Computed values

The Cl-vacancy pair (ClC–VSi) in 4H-SiC (4H polytype, charge +2, spin 3/2, on the hexagonal site of Si and the quasi-cubic site of C, about Cs symmetry, nucleus: C with 4 Si at 1.88 to 1.89 Å, 2.9 Å from the atom with the most spin, mean of 3 alike) was studied in DFT-HSE06 (remark: a state with opposed spins is lower; the ground state is unsure), where its isotropic HFCC for ¹³C equals 5.91 MHz, its b(¹³C) (where A∥ = a + 2b) equals 1.56 MHz, its ∫(ρ↑ − ρ↓) dV over the atom's Voronoi cell equals 0.042 electrons, its net s-electron spin within the atom's projector augmented-wave sphere equals 0.003 electrons and its PAW-sphere p spin population of the atom equals 0.024 electrons. Within DFT-r2SCAN, an O atom (bonded to 1 Ga and 2 Zn; 3.96 Å from the defect) at an O vacancy holding one H (charge -1; as H on metal; the missing O was bonded to 1 In, 1 Ga and 2 Zn; nearest metals Ga at 2.0 Å, In at 2.1 Å, Zn at 2.3 Å, Zn at 2.4 Å and In at 3.6 Å) in amorphous InGaZnO4 (remark: not checked against measurements; a learned potential made the glass; it may ionize in a larger cell; metals trap two of the electrons, and in HSE06 such forms are almost never as stable as charge +1; without the cell's charged background, about 0.2 eV higher per unit of positive charge; with the core hole its sign may differ) is found to have an O 1s binding energy shift without final-state effects, relative to the O average in the defect-free film of -0.24 eV and an O 1s BE shift (initial state only, same atom, defective minus pristine) of -0.03 eV. A Ti atom (in Cl2Ti; bonded to 2 Cl, and to 4 Mo of the surface) of reacted TiCl4 (split into Cl2Ti (on Mo) and 2 × Cl (on Mo)) on clean Mo(110) (coverage 0.89 × 10¹⁴ cm⁻²) was studied in r2SCAN ΔSCF on r2SCAN+rVV10 geometries (remark: its lab check passed, but had no case like this; its calibration, in a metal, may not carry over; other products may be lower; less sure for a transition metal in a compound), where its Ti 2p3/2 binding energy (referenced to the Fermi level, calibrated to one measured line) equals 454.17 eV. Within DFT-r2SCAN, an O vacancy whose neighbors include 2 N in place of 2 O, near the interface of a-Al₂O₃ on a-InGaZn₄O₇ (in the amorphous Al₂O₃, 0.2 Å away from interface 1) (remark: one site in one model; one charge is only metastable; includes a wider rearrangement of the stack; the same calculation in HSE06 missed its lab check) is found to have an Et − Ev (0/-2), a-InGaZn₄O₇ of 2.52 eV. the gas-phase reaction cyclo[C(CH3)(SiI3)CHCHCHCH] → cyclo[C(CH2)CHCHCHCH] + SiHI3 was studied in optB88-vdW//PBE0-D3(BJ) (remark: not checked against measurements), where its 298 K enthalpy of reaction equals 121.6 kJ/mol. Within RPBE//rev-vdW-DF2, the reaction RuOF4(g) + 3 CO(g) → Ru(s) + 2 CF2O(g) + CO2(g) (remark: this method missed its lab check, putting depositions too far uphill) is found to have a reaction energy (electronic) of -4.74 eV, a ΔrG at 200 °C, pi = 1 bar for every gas of -3.66 eV, a ΔrG at 300 °C, pi = 1 bar for every gas of -3.47 eV and a ΔrG at 400 °C, pi = 1 bar for every gas of -3.28 eV. Within ωB97M-V without VV10//ωB97X-D3(BJ), gaseous CoI(CO)3 (name: tricarbonyliodocobalt) (remark: not checked against measurements; a ground state's spin is unsure) is found to have an isotropic static electronic polarizability of 16.5 Å3. Within r2SCAN+rVV10, a loss peak (mostly the Si-H stretch of SiH2 bonded to two Si) in the infrared difference spectrum (after less before, reacting groups only, field normal to the surface, 20 cm-1 line width) of the step H* + H* → H2(g) (with one atom from each of two neighbouring top atoms that aren't dimerised (SiH-H and SiH-H); each site atom also has an outer H) on hydrogen-covered 2×1 silicon (001) surface (lateral cell size 2.4 nm²) (remark: not checked against measurements; this method's intensities are noisy on Si and Ge, and weak ones by twofold or more; the product may have lower forms) is found to have a decrease in IR intensity per cell (single-line equivalent, matched by peak height) of 18 km/mol. Within r2SCAN molecular dynamics, the Hf primary knock-on atom (PKA) in HfO₂ (monoclinic baddeleyite structure, axes a < b < c, β = 99°, bonded to 7 O, 192-atom cell at 0 K, kicked about 3° off [100], 33° from pointing at a bonded neighbour, on a line that passes 1.1 Å from the O atom 1.7 Å ahead) (remark: this method missed its lab check in oxides; may be off, as a trajectory didn't conserve energy well; the damage lies in a narrow window, as a stronger kick left none) is found to have a threshold displacement energy for any permanent damage of 13.7 eV. the reaction Al(iPr-amd)Cl* → AlCl* + iPr-amd* on Al/Co-terminated CoAl(110) (iPr-amd: N,N'-diisopropylacetamidinate) was studied in RPBE//rev-vdW-DF2 (remark: this method puts whole depositions too far uphill; the program warned about an electronic state), where its ΔE of reaction with adsorbates at infinite separation equals 1.14 eV. Within scalar-relativistic MP2, an isolated pair of neutral B and Sn atoms (lowest electronic state found, head-on collision, by centre-of-mass energy) (remark: not checked against measurements) is found to have a turning-point distance for a collision energy of 1 eV of 1.622 Å, a turning-point distance for a collision energy of 3 eV of 1.527 Å, a turning-point distance for a collision energy of 10 eV of 1.341 Å, a turning-point distance for a collision energy of 30 eV of 1.102 Å, a turning-point distance for a collision energy of 100 eV of 0.828 Å and a turning-point distance for a collision energy of 300 eV of 0.612 Å. aqueous-phase [TaO(C₆H₄O₂)(OH)₂(H₂O)]− (distorted octahedral, singlet, ligand bound by 2 phenolic O; ligand, in any protonation state: catecholate) was studied in ωB97M-V/SMD//B3LYP-D4 with no outer waters, where its IAO charge on Ta equals 1.87 e, its intrinsic atomic orbital charge on the catecholate ligand equals -1.21 e, its IAO charge q(O) of the oxo group equals -0.85 e, its net charge on the water ligand from IAO population analysis equals 0.11 e, its mean IAO partial charge on the OH ligands equals -0.47 e and its IAO partial charge of the most positively charged hydrogen atom equals 0.427 e. Within rev-vdW-DF2, cyclo[C(CH₂CH₃)(SiCl)CHCHCHCH] adsorbate on the Si-terminated (111) surface of CoSi₂ (remark: this method missed its lab check) is found to have a formation energy w.r.t. CH₄(g) + SiH₄(g) + HCl(g) + H₂(g) of 5.05 eV. Within r2SCAN-D4//ωB97X-D3(BJ), electron-impact cracking of SiOClBr gas to SiOCl⁺ + Br + 2e⁻ (remark: not checked against measurements) is found to have a thermochemical threshold at 0 K of 12.99 eV. Within DFT-HSE06, tetragonal (P42/nmc) ZrO₂ doped with Ca on 3.12% of the cation sites, with compensating vacancies on 1.56% and uncompensated vacancies on 1.56% of the O sites (0 GPa, Zr₃₁CaO₆₂ quasirandom supercell, single configuration) (remark: not checked against measurements) is found to have a smallest pseudocubic lattice constant of 5.082 Å, an intermediate pseudocubic lattice constant of 5.084 Å and a largest pseudocubic lattice parameter of 5.184 Å. the gas-phase reaction InBr2 → InBr + Br was studied in CCSD(T)//PBE0-D3(BJ) (remark: not checked against measurements), where its bond dissociation enthalpy at 298 K equals 128.1 kJ/mol. Within DFT-r2SCAN, intergranular diffusion of Ni_i along the (112)[11̄0] symmetric tilt CSL boundary (Σ = 3) in the CsCl-type phase of NiAl (remark: not checked against measurements) is found to have an energy change on moving the defect from bulk NiAl to the boundary (negative if energetically favourable) of -1.19 eV. The (1 1 0) face of Mo₃Si (space group Pm3̄n) (outer planes as cut: Mo2/Mo2/Si2/Mo2 at depths of 0.0/0.9/1.7/2.6 Å) was studied in RPBE//rev-vdW-DF2 (remark: not checked against measurements), where its surface energy per unit area (at mid-range chemical potentials) equals 3.06 J m⁻². A Ti atom (bonded to 6 N at 2.09 to 2.19 Å; 2.3 Å into the electrode from the electrode's outer plane) in a stack of monoclinic HfO₂(001) sandwiched between TiN(111) electrodes was studied in PBEsol ΔSCF on r2SCAN geometries (remark: atoms' shifts narrowly missed their lab check; one small model of the interface), where its Ti 2p3/2 binding energy relative to the Fermi level, calibrated to one measured line equals 455.62 eV, its XPS binding-energy shift of Ti 2p referenced to the average line in the electrode's interior equals -0.02 eV, its Ti 2p XPS shift (initial-state part, referenced to the average peak position inside the electrode) equals -0.02 eV and its Ti 2p final-state shift (screening part only) relative to the electrode-interior mean equals 0.00 eV. The reaction Si-O + HF → Si-F + H-O of one molecule with one Si-O bond in organosilicate glass (SiCOH) with 25% of the bridging O atoms replaced by CH₂ (Si₃₂C₁₆O₄₈H₃₂ supercell) (one representative site, d(Si–O) = 1.63 Å, ∠Si–O–Si = 144°, attacked Si bound to 4 O, leaving O to 2 Si) was studied in r2SCAN+rVV10 (remark: the glass is a bond-switching model), where its calculated band gap Eg at Γ of the pristine host (no molecule present) equals 5.35 eV, its calculated Γ–Γ gap of the periodic cell at the reactant-complex geometry equals 5.35 eV and its calculated Γ–Γ gap of the periodic cell in the product configuration equals 5.40 eV. The reaction [C4H9N]H* + HfCl4 → [C4H9N]HfCl3* + HCl at a full inhibitor layer of butylamine (bound by BuNH2 → C4H10N* + ½ H2; 6.1 per nm²), less one molecule per cell, on clean W(110) (lateral cell area: 1.48 nm²) was studied in r2SCAN+rVV10 (remark: not checked against measurements; the separated products may be too high), where its ΔE, separated reactants → separated products equals 1.26 eV. F hopping between interstitial positions in Ni₃Si (space group Pm3̄m) (at 1 bar F₂, assuming a dilute solution and no compound formation) was studied in r2SCAN + harmonic transition-state theory (remark: not checked against measurements), where its log10 permeability in atoms/(m·s) at 100 °C equals -19.0, its log10 permeability in atoms/(m·s) at 400 °C equals -2.2 and its log10 permeability in atoms/(m·s) at 800 °C equals 5.6. Within r2SCAN with semicore states, an O atom (bonded to 2 In and 2 Zn at 2.00 to 2.19 Å) in a-InGaZnO (In:Ga:Zn = 4:2:3) (quenched, defect-free, sample ID 5) (remark: such values missed their lab check; a learned potential made the glass) is found to have a C_Q(¹⁷O) of 2.50 MHz. gaseous AuMe2⁻ (singlet, anion of: dimethylgold) was studied in ωB97X-D3(BJ), where its gold–carbon distance (centre to ligand) equals 2.103 Å and its C–Au–C interatomic angle equals 180 deg.